First-principles data

According to HISS, the (110) strontium hexafluorogermanate surface [Fm-3m, #225] (slab thickness = 14.9 Å) has a theoretical smallest direct gap of 8.117 eV.
According to DFT-HSE06, a film with its surfaces parallel to the (001) planes of CaLaSi2 (~13 Å thick, indexed on the ordered crystal's axes, outermost Si replaced by Sn) has a theoretical band gap of 0.00 eV.
According to DFT-PBEsol, the (11-20) TiV2C2 surface [R-3m, #166] (slab thickness = 10.3 Å) has a work function of 3.59 eV.
At the DFT (LDA) level, HfFe5 [F-43m, #216] shows a density of states within about 0.4 eV of the Fermi energy of 0.926 states/eV per atom, a spin polarisation in the vicinity of the Fermi level of -24.75 % and a largest atomic spin magnetic moment of 2.797 Bohr magnetons.
At the DFT-PBEsol level, NiPS [Pca2_1, #29] shows a lowest optical phonon frequency at Γ (imaginary shown as negative) of 145.4 1/cm.
At the DFT-r2SCAN level, a Bi-on-Ca substitution (Bi(Ca)) (site 3 of 3) in Ca3Gd4O9 [R3, #146] (1 out of 6) shows a total spin moment m_s of the cell of 57 Bohr magnetons and a largest atomic spin magnetic moment of 6.765 Bohr magnetons.
At the DFT-PBEsol level, the (11-20) GaBAs2 surface [P3m1, #156] (slab thickness = 7.3 Å) shows a surface energy of 0.48 J m⁻².
At the DFT-r2SCAN level, an In-on-Sn substitution (In(Sn)) in Zn2SnSe4 [I-4, #82] (1 out of 5) shows a ΔE_sub of 0.32 eV.
According to DFT-r2SCAN, Ni3Cu4 [C2/m, #12] has an E_form of 0.13 eV atom⁻¹.
At the DFT-r2SCAN level, ordered Ba0.5Sr0.25Ca0.25Te [P2/m, #10] shows a hole effective mass (harmonic mean over directions) of 0.419 m_e and an energy relative to the composition-weighted average of BaSrTe2 and BaCaTe2 in their R-3m forms of 5.000 meV per atom.
At the r2SCAN+SOC level, Ti4Fe3Ni [Pmmm] shows a density of states within about 0.4 eV of the Fermi energy of 0.716 states/eV per atom.
At the AM05 level, a neutral Ta-site vacancy (V(Ta)) (site 1 of 3) in Ta5NbRu6 [C2/m, #12] (24-atom simulation cell) shows a density of states within about 0.4 eV of the Fermi energy of 0.741 states/eV per atom.
At the DFT-HSE06 level, the (100) neptunium diarsenide surface [P4/nmm, #129] (slab thickness = 9.8 Å) shows a work function of 4.09 eV.
According to MGGAC, the (110) surface of NbRhAu [I4mm] (4.7 Å film) has a work function of 4.77 eV.
At the DFT-PBEsol level, Ti4Al3 [P63/m] shows an elastic stiffness c33 of 205.7 GPa, an elastic stiffness c44 of 67.75 GPa, a ν_VRH of 0.262, a longitudinal wave velocity of the polycrystalline aggregate of 7.182 km/s, a polycrystalline shear wave velocity of 4.080 km/s and a Debye temperature from elastic constants of 536.4 K.
According to DFT-PBEsol, SrLa2 [P-3m1, #164] has an average volume per atom of 39.2 Å³/atom.